Simulation summary

r2SCAN run on Ca4HgCdPb2 [No. 166] finished: mean Ca Bader volume = 15.6 Å3, mean Hg Bader volume = 37.4 Å3, mean Cd Bader volume = 35.6 Å3, mean Pb Bader volume = 46.4 Å3
r2SCAN+U run on CsPuBr6 [No. 166] finished: mean Cs Bader volume = 40.5 Å3, mean Pu Bader volume = 18.2 Å3, mean Br Bader volume = 41.6 Å3
r2SCAN run on TaAl3 [I4/mmm] finished: mean Ta Bader volume = 23.9 Å3, mean Al Bader volume = 12.9 Å3
r2SCAN+U run on CaNp(PO4)2 [No. 5] finished: mean Ca Bader volume = 12.2 Å3, mean Np Bader volume = 16.0 Å3, mean P Bader volume = 2.8 Å3, mean O Bader volume = 14.9 Å3